compound	case	method	remark	average magnitude of the ⁷¹Ga quadrupole coupling constant C_Q over all Ga atoms [MHz]	site-averaged magnitude of the ⁷¹Ga NMR quadrupolar coupling C_Q (25 sites with 4 O in the first coordination shell) [MHz]	site-averaged magnitude of the ⁷¹Ga NMR quadrupolar coupling C_Q (11 sites with 5 O in the first coordination shell) [MHz]
amorphous ternary oxide containing indium and gallium in a mole ratio of 1 to 1	36 Ga atoms, pristine, quenched model 7	LAK on r2SCAN geometries	such values missed their lab check; a learned potential made the glass	17.1	16.6	18.3